| formula | symmetry | system | theory | defect formation energy at mid-gap [eV] |
|---|---|---|---|---|
| cubic Zn$_{7}$MgSe$_{8}$ | F$\bar{4}$3m | fluorine dopant on a selenium site (F$_{\mathrm{Se}}$), Wyckoff 16e, fractional coordinates (0.13, 0.13, 0.13), defect formation energy minimized over allowed chemical potentials | r2SCAN with HSE06 band edges | 1.57 |